First-principles data

At the LAK on r2SCAN geometries level, a Ga atom (bonded to 4 O; 3.80 Å from the defect) at an O vacancy (charge +2; the missing O was bonded to 2 Ga and 1 Zn; nearest metals Ga at 2.3 Å, Ga at 2.5 Å, Ga at 2.6 Å, Zn at 3.1 Å and Ga at 3.4 Å) in amorphous Ga-Zn oxide (Ga:Zn = 2:1) (remark: such values missed their lab check; a learned potential made the glass) shows a NQCC C_Q for Ga-71 of -15.9 MHz.
At the LAK on r2SCAN geometries level, a Ga atom (bonded to 5 O at 1.91 to 1.98 Å) in amorphous GaZnO_x (Ga/Zn = 5/1) (no defects, quench #7) (remark: such values missed their lab check; a learned potential made the glass) shows a NQCC C_Q for Ga-71 of 20.8 MHz.
According to HSE06 on r2SCAN geometries, a Ga atom (neighbours O at 1.85, 1.85 and 1.85 Å; H at 1.59 Å; nearest metal Ga at 2.96 Å; 1.59 Å from the defect) at interstitial H (charge -1; as H on metal; nearest metals Ga at 1.6 Å, In at 2.3 Å, Ga at 3.0 Å, In at 3.1 Å and Ga at 3.2 Å) in amorphous InGaO_x (In/Ga = 1/5) (remark: such values missed their lab check; a learned potential made the glass; usually not the lowest form at this charge) has a NQCC C_Q for Ga-71 of -7.5 MHz and an asymmetry parameter of the nuclear quadrupole interaction of 0.73.